Within DFT-PBEsol, Ru2Rh2Co5 (Imm2) is found to have a volume per atom of 11.7 Å³/atom.
A neutral vacancy on the vanadium sublattice in tetragonal V2 W1 (I4/mmm, No. 139) (in the vanadium-rich limit, using a cell of 27 atoms) was studied in DFT (LDA) (remark: doubtful: it includes the strain energy of another functional's geometry), where its energy of formation equals 3.69 eV.